First-principles data

Crystal, Space group, Functional, Remark, Energy of mixing from PbAt2 and PbI2 in the P63mc structure [meV/atom]
AtI7Pb4, "Cm, #8", hybrid DFT (HSE06), doubtful: it includes the strain energy of another functional's geometry, 0.143